compound  symmetry  method  energy of formation [eV/atom]  measured
C13H13OP  Pc  r²SCAN+rVV10  -0.12  -
C12H8F3N3O  P-1  r²SCAN+rVV10  -0.33  -
Br4F2K2W  C2/m  r²SCAN+U+rVV10  -1.82  -
terbium nickel boride (Tb3Ni13B2)  P6/mmm  DFT (r2SCAN)  -0.42  -
Th2Fe2Sn2C  C2/m  DFT (r2SCAN)  -0.36  -
calcium indium gallium fluoride (CaInGaF6)  P312  DFT (r2SCAN)  -3.06  -
AsBa2GePt6  R-3m  DFT (r2SCAN)  -0.74  -
silver neptunium iodide (AgNp2I8)  C2/m  r²SCAN+rVV10  -1.06  -
Cs3KZn2F9  P-3m1  DFT (r2SCAN)  -2.68  -
C11H10CuN4O5  P-1  r²SCAN+rVV10  -0.37  -
La2Rh4CuGa3  P-4m2  DFT (r2SCAN)  -0.76  -
C15H15NO4S  P-1  r²SCAN+rVV10  -0.24  -
Ga2SSi  I-42d  DFT (r2SCAN)  -0.34  -
Y4C2BiSb  P-6m2  DFT (r2SCAN)  -0.77  -
C24H22FeN4O2  P-1  r²SCAN+rVV10  -0.08  -
La3CoCu2 intermetallic  Pnma  DFT (r2SCAN)  -0.05  -
silver gold sulfide (AgAuS2)  P2_1/c  DFT (r2SCAN)  -0.12  -
calcium nickel oxide (CaNi2O4)  P2/c  r²SCAN+U  -1.67  -
LaSnBi3 intermetallic  Pbcm  r²SCAN+rVV10  -0.45  -
BiC2La2  C2/c  DFT (r2SCAN)  -0.63  -
inverse perovskite LiSrH3  Pm-3m  DFT (r2SCAN)  -0.61  -
CeFeO8P2  P-3  r²SCAN+U  -2.74  -
palladium plutonium oxide (PdPuO4)  P2_1/c  r²SCAN+U  -1.92  -
FePO4 (ferric phosphate)  Pc  r²SCAN+U  -2.16  FePO4 (phase not stated): formation enthalpy = -299.6 kcal/mol (298 K)
K3CeCl6  R-3  r²SCAN+U  -2.42  -
Ni2FeTi3(PO4)6  R3  r²SCAN+U  -2.53  -
calcium bismuth bromide (Ca3BiBr3)  Pm-3m  r²SCAN+rVV10  -1.86  -
cobalt iron aluminum sulfide (CoFeAlS4)  P4_122  DFT (r2SCAN)  -0.79  -
cerium scandium germanide (CeScGe)  I4/mmm  DFT (r2SCAN)  -0.77  -
GeMgP  P-3m1  DFT (r2SCAN)  -0.37  -
La8P3Se5  R-3m  r²SCAN+rVV10  -2.17  -
Ca8PdAu2 intermetallic  C2/m  DFT (r2SCAN)  -0.45  -